Computed values

Q: What does TASK give for AuKS2 (P4/mbm, #127)?
A: The calculated band gap is 1.5 eV.

Q: What does r²SCAN+SOC give for WS3 (P6/mmm, #191)?
A: The volume is 28 Å³ per atom.